DFT results

[r2SCAN+U] RaCuOsO5 in C2/c: Os spin moment magnitude (with SOC) = 0.24 μ_B